Computed values

Nb4W3Rh (Pmmm) was studied in r²SCAN, where its absorption of a small sphere in water (400 to 700 nm) equals 12 μm²/μm³ and its absorption of a small sphere in water (700 to 1350 nm) equals 2.7 μm²/μm³.